Simulation summary

Q: What does r2SCAN+rVV10 give for SrSn3S4 (Pm, #6)?
A: The C11 is 63.9 GPa, the C12 is 23.8 GPa, the C13 is 20.3 GPa, the C22 is 81.9 GPa, the C23 is 39.0 GPa and the C33 is 72.0 GPa.

Task: estimate the r2SCAN meta-GGA result for FeGeSi30 (P1).
Answer: C45 4.2 GPa, C46 5.2 GPa and C56 -4.7 GPa

Task: estimate the r2SCAN meta-GGA result for CrNiRh6 (P4/mmm, #123).
Answer: C11 373 GPa, C12 179 GPa, C13 175 GPa, C33 373 GPa, C44 176 GPa and C66 180 GPa

Task: estimate the r2SCAN meta-GGA result for Ti2TaRu5B2 (P4/mbm, #127).
Answer: C11 445 GPa, C12 197 GPa, C13 163 GPa, C33 522 GPa, C44 135 GPa and C66 149 GPa

Task: estimate the r2SCAN meta-GGA result for Sc4Cu2In5 (P2/m, #10).
Answer: C44 58.8 GPa, C55 37.1 GPa, C66 64.6 GPa, C15 -12.7 GPa, C25 1.4 GPa and C35 4.3 GPa

Q: What does r2SCAN meta-GGA give for Er6Ni2Ga (Immm, #71)?
A: The C11 is 97.1 GPa, the C12 is 43.4 GPa, the C13 is 58.0 GPa, the C22 is 109 GPa, the C23 is 38.1 GPa and the C33 is 106 GPa.

Task: estimate the r2SCAN meta-GGA result for Y2Co2GeSiC (Cm, #8).
Answer: C46 6.9 GPa

Task: estimate the r2SCAN meta-GGA result for ordered Hf0.5Zr0.5P (P-3m1, #164).
Answer: C11 225 GPa, C12 98.0 GPa, C13 103 GPa, C33 267 GPa, C44 131 GPa and C14 0.3 GPa